First-principles data

3C-SiC [F-43m, cubic], uniaxial [001] strain of +2.4%, laterally clamped / GFN1-xTB (tight binding) / electron effective mass: 0.44 m0; vs measured: unstrained SiC (3C, F-43m): electron mass 0.32 m_e (conductivity)
lead mercury zinc sulfide PbHg2Zn2S5 [Imm2, orthorhombic], in the CdHg2Zn2S5 lattice / DFT-PBEsol / electron effective mass: 0.41 m0
lead bismuth selenide PbBi2Se4, nanosheet, uniaxial strain εyy = +2%, y in-plane and ⊥ shortest lattice vector / PW91 / electron effective mass: 0.11 m0
tungsten molybdenum sulfide W3MoS8 [Imm2, orthorhombic], (010) plane strained biaxially by +2.25% / PBE+D3(BJ) / electron effective mass: 0.54 m0